First-principles data

gaseous CH, name: methylidyne
functional: ωB97M-V without VV10//ωB97X-D3(BJ)
remark: not checked against measurements
orientationally averaged static electronic polarizability: 2.22 Å3